Task: estimate the DFT-r2SCAN result for Al₂InY₂ (#65).
Answer: interband contribution to ε_2 at 0.5 eV 39, interband contribution to ε_2 at 0.75 eV 21, interband contribution to ε_2 at 1 eV 17, interband contribution to ε_2 at 1.25 eV 22, interband contribution to ε_2 at 1.5 eV 24 and interband contribution to ε_2 at 2 eV 23

Task: estimate the DFT-r2SCAN result for Fe₆SrGe₆ (#191).
Answer: absorptive part ε_2 of the interband dielectric function averaged from 800 to 2500 nm 38

Q: What does r2SCAN+rVV10 give for Bi₂Sn₂La₅ (#64)?
A: The 5p-projected electron count per Sn site in the occupied bands is 2.9, the DOS-weighted average of E − E_F over occupied Sn 5p states is -1.80 eV, the 6s-projected electron count per Bi site in the occupied bands is 1.6, the DOS-weighted average of E − E_F over occupied Bi 6s states is -10.82 eV, the 6p-projected electron count per Bi site in the occupied bands is 3.7 and the DOS-weighted average of E − E_F over occupied Bi 6p states is -2.36 eV.

Q: What does r2SCAN+rVV10 shifted to the HSE06 gap give for DyNaFr₂I₆ (#225) (remark: 4f levels left out)?
A: The long-wavelength refractive index is 1.92, the high-frequency dielectric constant ε_∞ is 3.67, the n(589 nm) is 1.98, the Abbe number (ν_d) is 21, the direct absorption onset at α = 1 μm⁻¹ is 4.40 eV and the calculated absorption onset energy minus bandgap is 0.18 eV.

Q: What does DFT-r2SCAN give for Hf₂CrLi₂S₆ (#12)?
A: The energy separation to the next valence band of the same spin is 1.25 eV.

Task: estimate the r2SCAN+rVV10 result for GaZn₂Ba₆ (#69).
Answer: average Bader charge of Ba 0.78 e, average Bader charge of Zn -1.47 e and average Bader charge of Ga -1.74 e

Task: estimate the r2SCAN+U result for Ce₂NCl₃ (#72).
Answer: linear pressure coefficient of E_g -14.5 meV/GPa, calculated hydrostatic deformation potential of the gap (dE_g/dlnV) 0.69 eV, calculated rate of change of the minimum vertical gap with the natural logarithm of volume 0.65 eV, d ln M/d ln V 0.04 and inverse volume compressibility 47.7 GPa

Q: What does DFT-r2SCAN give for GaPt₂Ti₂Sb (#122)?
A: The K/G is 2.47, the compressional wave velocity is 4.85 km/s, the speed of sound (transverse waves) is 2.48 km/s, the mean acoustic wave velocity is 2.78 km/s, the Debye temperature T_D is 312 K and the glass limit of κ_lat is 0.77 W/m·K.